| compound | symmetry | method | EFG tensor eigenvalue V_zz for O [×10²¹ V/m²] | η_Q(O) | absolute value of eQV_zz/h at the oxygen nucleus [MHz] | highest-frequency O NQR line [MHz] |
|---|---|---|---|---|---|---|
| Rb4IrO6 | R-3c | r²SCAN | -7.16 | 0.64 | 4.43 | 1.24 |